[DD-PBE0] absorbed moisture (a single H2O, molecular or as two -OH groups) in low-density amorphous InGaZnO4 at 4.75 g/cc, at a site beside a void where it rests at charge 0 as two hydroxyls, with O bonded to Zn at 2.03 Å, Zn at 2.07 Å, In at 2.20 Å, and O bonded to Zn at 1.95 Å, In at 2.19 Å (remark: a learned potential made the glass; not checked against measurements, and a related check on crystals missed; one site in one model; includes a lasting rearrangement of the glass): energy as two hydroxyls less that as the whole molecule = -0.25 eV
[RPBE] single Ru adatom on a single pseudomorphic layer of Ir on Cu(111) (remark: the same calculation in r2SCAN+rVV10 missed its lab check on metal adatoms; functionals disagree on its spin; the added element's arrangement is assumed): adsorption energy from the free atom (negative if bound) = -4.515 eV
[PBEsol ΔSCF on r2SCAN+rVV10 geometries] clean TiN(100), W atom (bonded to 6 C) of intact adsorbed W(CO)6, surface coverage 0.86 nm⁻² (remark: its lab check passed, but had no case like this; its calibration, in a metal, may not carry over; less sure for a transition metal in a compound): core-level W 4f7/2 binding energy (from the Fermi level, calibrated to one measured line) = 31.88 eV
[rev-vdW-DF2] Al(CH3)3* on Ru(10-11) (remark: some starts fell apart, so it may be short-lived): zero-point energy change on adsorption = 0.03 eV, net Bader charge on the adsorbate = 0.44 e, work function change on adsorption (one adsorbate per 0.93 nm²) = -0.58 eV, highest harmonic wavenumber of the adsorbate = 3007 cm-1